r²SCAN gives an H atom (neighbours Ga at 1.61 Å (which has 3 O), Zn at 1.72 Å (3 O); nearest O at 2.54 and 2.77 Å) at an O vacancy holding one H (charge +1; as H on metal; the missing O was bonded to 2 Ga and 1 Zn; nearest metals Ga at 1.7 Å, Zn at 1.8 Å, Ga at 2.1 Å, Zn at 3.6 Å and In at 3.6 Å) in amorphous InGaZnO4 generated with a cooling rate of 3 K/ps (remark: such values missed their lab check, which had only other elements; a learned potential made the glass; includes a lasting rearrangement of the glass) a ²H quadrupole coupling constant C_Q of 0.100 MHz and an EFG tensor asymmetry of 0.12.